Computed values

r2SCAN+rVV10//rev-vdW-DF2 run on splitting of OCCHCO* into co-products CHCO* and CO* on the (0001) face of cobalt (remark: the same calculation in rev-vdW-DF2 missed its lab check) finished: Ea from the adsorbed reactant = 0.51 eV
RPBE//rev-vdW-DF2 run on the reaction CH3N(C)CH2CH* → CH3N(C)CH2C* + H* on Al/Co-terminated CoAl(110) (remark: the program warned about an electronic state) finished: Ea from the adsorbed reactant = 0.12 eV
RPBE//rev-vdW-DF2 run on reaction CuO(dmap)* → CuO* + dmap* on Cu(111), dmap: 1-dimethylamino-2-propoxide finished: Ea from the adsorbed reactant = 0.89 eV
rev-vdW-DF2 run on H-transfer step from adsorbed CCH2CH2CH(O)CHC to the W(110) surface, CCH2CH2CH(O)CHC* → CCHCH2CH(O)CHC* + H* (remark: this method missed its lab check) finished: Ea from the adsorbed reactant = 0.38 eV